Computed values

| Crystal | Space group | System | Theory | Remark | Substitution energy E_sub [eV] |
|---|---|---|---|---|---|
| Ga₂Al₄N₃P₃ | Cm | silicon dopant on a gallium site (4-fold site), substituted fraction x = 1/4 | DFT (PBEsol) | - | 0.4 |
| 2H-tantalum diselenide | - | tin dopant on a selenium site, substituted fraction x = 1/16 | DFT (r2SCAN) | doubtful: it includes the strain energy of another functional's geometry | 2.6 |
| Au₇In₆Sn₂ | R3 | germanium dopant on a tin site (10-fold site), substituted fraction x = 1/4 | DFT (PBEsol) | - | 0.2 |
| Zr₄NbZn₃ | P4/mmm | chromium dopant on a niobium site, substituted fraction x = 1/4 | DFT (r2SCAN) | doubtful: a missing or small moment may come from starting with too little spin, or none | 0.5 |
| SnF₃ | Fm-3m | aluminum dopant on a tin site (site 2 of 2), substituted fraction x = 1/8 | hybrid DFT (HSE06) | doubtful: it includes the strain energy of another functional's geometry | -2.3 |
| Ge₂N₂O | Cmc2₁ | selenium dopant on a nitrogen site, substituted fraction x = 1/16 | r2SCAN+SOC | doubtful | 3.3 |
| TiO2-II | Pbcn | Y substituting for Ti, 1 in 8 | hybrid DFT (HSE06) | - | 2.3 |
| Sc₄ZnC₂Bi | P-6m2 | hafnium dopant on a scandium site (site 2 of 2), substituted fraction x = 1/16 | DFT (r2SCAN) | - | -0.3 |